{"compound": "V2TiWS8", "space_group": "Pmm2", "method": "r²SCAN+D3(BJ)", "bulk modulus [GPa]": 53}
{"compound": "Al2Ca2SiGeO8F2", "space_group": "C2", "method": "PBEsol", "bulk modulus [GPa]": 123}